Q: What does r²SCAN+rVV10 give for P3112 V6C5(0001) on Fm-3m CsH(111)?
A: The minimum interfacial distance is 3.44 angstrom and the interface dipole Δ is 3.46 eV.

Q: What does r²SCAN+rVV10 with HSE06 band edges give for HfSiS(001) deposited on rhombohedral GeTe(11-20) (remark: this method failed a lab check: a barrier's change between two metals on one substrate)?
A: The φ_Bn is 0.637 eV.

Task: estimate the r²SCAN+rVV10 result for Sc2C(0001) on hexagonal Si3N4(10-10) (remark: this method failed a lab check: work of separation).
Answer: ideal work of separation (W_sep) 3.30 J/m2

Task: estimate the r²SCAN+rVV10 result for Pnma NiSi(111) on I-42d ZnSnSb2(110) (remark: this method failed a lab check: work of separation).
Answer: ideal work of separation (W_sep) 1.75 J/m2

Q: What does r²SCAN+rVV10 give for Ni2In3(0001) on HfMo2(100)?
A: The ideal work of separation (W_sep) is 3.53 J/m2, the minimum interfacial distance is 2.34 angstrom and the contact potential difference Φ(film) − Φ(substrate) is 0.568 eV.

Q: What does r²SCAN+rVV10 with HSE06 band edges give for AlSb(110) on a trigonal SiO2(10-11) substrate, lattice match 2?
A: The valence band discontinuity ΔE_v (positive if higher in the film) is 4.06 eV.

Task: estimate the r²SCAN+rVV10 result for Fm-3m BaTe(100) on Fm-3m Mg2Sn(110).
Answer: ideal work of separation (W_sep) 0.446 J/m2, minimum interfacial distance 2.97 angstrom and interface dipole Δ -1.12 eV

Q: What does r²SCAN+rVV10 with HSE06 band edges give for CaCN2(01-12) on a LiF(100) substrate?
A: The valence band discontinuity ΔE_v (positive if higher in the film) is 4.17 eV and the conduction band discontinuity ΔE_c (positive if higher in the film) is -2.83 eV.

Task: estimate the r²SCAN+rVV10 result for Ge(110) on SiGe(110).
Answer: ideal work of separation (W_sep) 2.97 J/m2, minimum interfacial distance 2.39 angstrom and interface dipole Δ 0.0340 eV

Q: What does r²SCAN with hybrid band edges give for the GaN/a-La0.9Ti0.1O1.55 interface (remark: a learned potential made the glass; this method failed a lab check: barrier for electrons)?
A: The electron barrier height is 1.85 eV.

Q: What does r²SCAN+rVV10 give for SnO(001) covered by Sb(0001) (remark: this method failed a lab check: a work of adhesion's change between two substrates)?
A: The separation work is 0.330 J/m2, the work of adhesion W_ad (at most 2γ_metal) is 0.327 J/m2 and the wetting angle is 85.0 °.

Task: estimate the r²SCAN+rVV10 with HSE06 band edges result for CrN(100) on a GaAs(110) substrate.
Answer: valence band discontinuity ΔE_v (positive if higher in the film) -0.361 eV and conduction band discontinuity ΔE_c (positive if higher in the film) -0.0484 eV

Q: What does r²SCAN+rVV10 give for Pm-3m VIr3(111) on R-3m Sr3P2O8(0001) (remark: this method failed a lab check: work of separation)?
A: The ideal work of separation (W_sep) is 0.723 J/m2.

Q: What does r²SCAN+rVV10 give for Ba4As2O(001) on InGaP2(001) [zincblende (100)]?
A: The ideal work of separation (W_sep) is 1.07 J/m2, the minimum interfacial distance is 2.61 angstrom and the interface dipole Δ is -0.932 eV.

Task: estimate the r²SCAN+rVV10 result for Ca(100) on MgO(100), lattice match 2 (remark: this method failed a lab check: work of separation).
Answer: ideal work of separation (W_sep) 0.388 J/m2

Task: estimate the r²SCAN+rVV10 result for Ag2ZnSnS4(001) on GaP(100).
Answer: ideal work of separation (W_sep) 1.39 J/m2, minimum interfacial distance 2.39 angstrom and interface dipole Δ -0.831 eV